| formula | space group | system | theory | remark | result |
|---|---|---|---|---|---|
| monoclinic ZrO2 | No. 14 | magnesium-on-zirconium substitution (Mg(Zr)), charge -1, spin 1/2, about C1 symmetry, nucleus: O with 2 Zr at 1.97 to 2.09 Å and 1 Mg at 2.02 Å, 2.81 Å from the atom with the most spin | r²SCAN on HSE06 geometries | this charge is never the stable one; in a test radical the isotropic part was over 25% off the all-electron value | ¹⁷O isotropic hyperfine coupling constant -5.21 MHz; anisotropic ¹⁷O hyperfine coupling constant b (A∥ = a + 2b) -4.51 MHz |
| diamond (C) | - | substitutional boron impurity (B(C)), defect charge -1, conc. 1E20 cm-3, temp. 300 K, relaxation-time approx., w/o free-carrier scattering | HSE06 (partly with r²SCAN force constants) + T-matrix and Boltzmann transport | the same calculation in r2SCAN missed its lab check on dopants that give free carriers | 50% accumulation frequency of the lattice thermal conductivity 12 THz; mean free path below which phonons carry 50% of the heat 630 nm |
| gas-phase dissociation MoCl4(OEt) → MoCl3(OEt) + Cl | - | - | r²SCAN-D4//ωB97X-D3(BJ) | not checked against measurements | bond cleavage energy at 0 K 2.62 eV |
| dissociative electron ionisation of an isolated As(O)H molecule into AsO⁺, atomic hydrogen and 2 outgoing electrons | - | - | CCSD(T)//ωB97X-D3(BJ) | not checked against measurements | thermochemical threshold E_th(0 K) 10.77 eV |
| amorphous Ga-Zn mixed oxide with a molar Ga-to-Zn ratio of 1:5 | - | Zn atom (bonded to 3 O; to 4 O without the defect; 2.53 Å from the defect) at an O vacancy (charge +2; the missing O was bonded to 1 Ga and 2 Zn; nearest metals Zn at 2.0 Å, Ga at 2.0 Å, Zn at 2.5 Å, Zn at 3.2 Å and Ga at 3.2 Å) | r²SCAN | such values missed their lab check; a learned potential made the glass | electric quadrupole interaction constant C_Q(⁶⁷Zn) 54.9 MHz; quadrupolar asymmetry parameter η_Q 0.06 |
| amorphous In-Zn mixed oxide with a molar In-to-Zn ratio of 2:1 | - | 24 Zn atoms, pristine structure from quench run 2 | r²SCAN | not checked against measurements; a learned potential made the glass | atom-to-atom spread (1σ) of the initial-state Zn 1s shift 0.28 eV; minimum initial-state Zn 1s binding energy shift relative to the mean -0.74 eV; most positive initial-state Zn 1s chemical shift from the average binding energy of these zinc atoms 0.52 eV |
| rock salt GaN with Hf on 6.25% of the cation sites and compensating vacancies on 2.08% of the cation sites | - | stress-free, one quasi-random Ga44Hf3N48 cell | r²SCAN+rVV10 | - | mean net Bader charge of Ga 1.75 e; mean net Bader charge of Hf 2.45 e; mean net Bader charge of N -1.76 e |
| pristine (100) surface of TiN | - | reaction [C4H9S]* + WF6 → F* + [C4H9S]WF5 at a full inhibitor layer of butanethiol (bound by BuSH → C4H9S* + ½ H2; 5.6 per nm²), A = 1.78 nm², P = 10 Pa | transition-state theory on r²SCAN+rVV10 | not checked against measurements; from a constrained structure, not a true saddle; its electronic state is in doubt; the constraint may raise the top; the reference layer relaxed to a lower form; the top may be a constrained point on the way into the layer; with estimated vibrations | activation energy for reaction out of the adsorbed state from the Arrhenius equation at 400 °C 1.56 eV; log10(A / s⁻¹) for the reaction from the adsorbed state at 400 °C 10.9; log10 of the first-order rate constant for reaction of the adsorbed species, in s⁻¹, at 400 °C -0.8 |
| reaction 3 Al(CH3CH(CH2)CH3)3(g) + Ti(C6H6)2(g) → Al3Ti(s) + 2 C6H6(g) + 9 CH3C(CH2)CH3(g) + 9/2 H2(g) | - | - | ωB97M-V with measured sublimation enthalpies and rev-vdW-DF2's formation energy of the solid | this method missed its lab check | ΔH(298 K) of reaction 3.87 eV |
| a-In–Ga–Zn–O with cation ratio In:Ga:Zn = 1:3:2 | - | O atom (bonded to 2 In and 1 Ga; 3.53 Å from the defect) at interstitial H (charge +1; as a hydroxyl; nearest metals Zn at 2.4 Å, Ga at 2.4 Å, In at 2.7 Å, Zn at 3.1 Å and In at 3.1 Å) | r²SCAN | not checked against measurements; a learned potential made the glass; without the cell's charged background, about 0.2 eV higher per unit of positive charge; with the core hole its sign may differ | initial-state chemical shift of the O 1s binding energy from its mean in the defect-free film -0.40 eV; initial-state O 1s core-level binding energy shift relative to the same atom in the defect-free structure 0.04 eV |
| 4H-SiC | - | vacancy–phosphorus complex (V(Si)–P(Si)), 4H polytype, charge -2, spin 1/2, on the hexagonal site of Si and the quasi-cubic site of Si, about C1 symmetry, nucleus: C with 3 Si at 1.83 Å, with the most spin | r²SCAN on HSE06 geometries | in a test radical the isotropic part was over 25% off the all-electron value | isotropic ¹³C hyperfine coupling constant 152 MHz; b(¹³C) (where A∥ = a + 2b) 56.6 MHz |
| 4L-WSe2 in the AbA/CaC/BcB/CbC configuration | - | atomic planes listed from the bottom, A/B/C for anions and a/b/c for cations | optB86b-vdW | not checked against measurements | interlayer distance between the facing atomic planes of layers 1 and 2 from the bottom 3.199 Å; interlayer distance between the facing atomic planes of layers 2 and 3 from the bottom 3.199 Å; interlayer distance between the facing atomic planes of layers 3 and 4 from the bottom 3.189 Å |
| gaseous RhO(OH)2 | - | name: dihydroxooxorhodium | ωB97M-V//ωB97X-D3(BJ) | a ground state's spin is unsure | energy of the optimised cation relative to the vertically ionised molecule -0.12 eV; energy change on structural relaxation of the anion after vertical electron attachment -0.25 eV |
| gas-phase reaction RuCpEt(CO)2 + NH3 → RuEt(NH2)(CO)2 + CpH | - | - | transition-state theory on PBE0-D3(BJ)//ωB97M-V | not checked against measurements; the saddle lies below the separated products; the barrier from the reactants' complex may be much higher | log10 of the effective first-order rate constant in s⁻¹ for 100 Pa of coreactant at 200 °C -14.4; log10 of the effective first-order rate constant in s⁻¹ for 100 Pa of coreactant at 300 °C -11.5; log10 of the effective first-order rate constant in s⁻¹ for 100 Pa of coreactant at 400 °C -9.5 |
| AlCl3 on the Si0.5Ge0.5(100) surface bearing OH on Si and H on Ge of every dimer in the alternate-side configuration | - | non-dissociative adsorption, θ = 0.82 nm⁻² | r²SCAN+rVV10 | one random arrangement of the alloy | substrate deformation energy E_def,sub 0.26 eV; deformation energy of the adsorbate 0.41 eV; interaction energy of adsorbate and substrate frozen in their adsorbed geometries -2.56 eV; nonlocal correlation contribution to the adsorption energy (dispersion) -0.31 eV; ΔZPE_ads 0.03 eV; highest harmonic wavenumber of the adsorbate 568 cm^-1 |
| NH2/NH-terminated amorphous Si3N4 after structural rearrangement | - | one impact of a neutral 15 eV Ar atom, incident along the normal, aimed at a point 0.1 Å from the middle of the widest gap between the top atoms, on a line that passes 1.87 Å from H 2.1 Å below the top and 0.54 Å from N 3.1 Å below the top, slab at 0 K, depths below the host's highest atom, negative above it | r²SCAN molecular dynamics | the total energy wasn't well conserved; one trajectory, not a mean; a learned potential made the glass | E_kin,proj(t = 1.3 fs) 15.04 eV; E_kin,proj(t = 8.8 fs) 15.01 eV; E_kin,proj(t = 16.3 fs) 14.43 eV; E_kin,proj(t = 25.3 fs) 10.26 eV; E_kin,proj(t = 29.8 fs) 6.56 eV; E_kin,proj(t = 38.8 fs) 2.30 eV |
| electron ionization of gaseous YCl2(SH) with neutral loss of YCl2 to leave SH⁺ and 2 free electrons | - | - | PBE0-D3(BJ)//ωB97X-D3(BJ) | not checked against measurements | thermochemical threshold E_th(0 K) 14.33 eV |
| Cu2O(100) with a bridging OH density of 5.6 nm⁻², as a model of the native oxide on Cu | - | H2 adsorbed, A = 1.43 nm², P = 10 Pa | transition-state theory on optB88-vdW//r²SCAN+rVV10 | not checked against measurements | log10 of the fractional coverage of physisorbed or chemisorbed intact molecules in equilibrium with the gas at 250 °C, not counting reactions -7.0 |
| La,Si-codoped polar orthorhombic (Pca2_1) Hf0.5Zr0.5O2 with La on 12.5% and Si on 6.25% of the cation sites and compensating vacancies on 3.12% of the O sites | - | no applied stress, one SQS realization with cell contents Hf13Zr13La4Si2O62 | r²SCAN | the polar phase is strongly distorted | direction-averaged clamped-strain static permittivity 25.6; clamped static relative permittivity along a (long axis) 24.8; ε_22(0), electronic plus ionic, at fixed strain 24.7; ε_c at fixed strain (static, polar axis) 27.3 |
| the reaction CH3C(CH)C(CH2)CH3* → CH3C(C)C(CH2)CH3* + H* on Ru/Si-terminated CsCl-type RuSi(110) | - | - | rev-vdW-DF2 | - | length of the breaking C-H bond in the transition state 1.62 Å; modulus of the imaginary harmonic frequency of the transition structure on a rigid slab 737 cm^-1; net charge on the adsorbate at the saddle point (Bader partitioning) -1.03 e; ΔE_ZPE‡ for the forward reaction -0.19 eV |
| thermal ALD of NbSi2 on Si-terminated NbSi2(10-12) from NbH3Cp2, then SiHCl3, then H2 | - | doses: 10 Pa for 2 s then 100 Pa for 10 s then 100 Pa for 10 s, with 5 s purges | a mean-field microkinetic model on rev-vdW-DF2 (worse than guessing on published processes) | this model missed its lab check; the model has no sink for the precursor's carbon, so any that stays limits growth; saturation is unsure, as dense layers rebuild the surface; no growth of NbSi2; that may be false, as this functional puts deposition too far uphill | net growth per cycle (GPC) of Nb at 100 °C 0.00 atoms/nm²; net growth per cycle (GPC) of Si at 100 °C 0.00 atoms/nm² |
| CH3NH* dissociation to CH2NH* and H* on C54-phase TiSi2(131) with mixed Si/Ti termination (indexed with a < b < c) | - | - | RPBE//rev-vdW-DF2 | the barrier may be too low, as DFT didn't follow the whole path | activation energy (E_a) relative to the adsorbed reactant state 1.22 eV |
| InGaZnO4 in the amorphous state | - | Zn atom (bonded to 4 O; 2.63 Å from the defect) at an O vacancy (charge +2; the missing O was bonded to 2 In, 1 Ga and 1 Zn; nearest metals Ga at 2.1 Å, In at 2.4 Å, Zn at 2.6 Å, In at 2.8 Å and Zn at 3.2 Å) | r²SCAN | not checked against measurements; a learned potential made the glass; includes a lasting rearrangement of the glass; without the cell's charged background, about 0.2 eV higher per unit of positive charge; with the core hole its sign may differ | initial-state chemical shift of the Zn 1s binding energy from its mean in the defect-free film 0.31 eV; initial-state Zn 1s core-level binding energy shift relative to the same atom in the defect-free structure 0.27 eV |
| reaction H2O* + O* → 2 OH* on Ni/Si-terminated NiSi(010) (axes b < a < c) | - | - | RPBE//rev-vdW-DF2 | not checked against measurements | reaction energy at infinite separation of the adsorbed species -0.64 eV |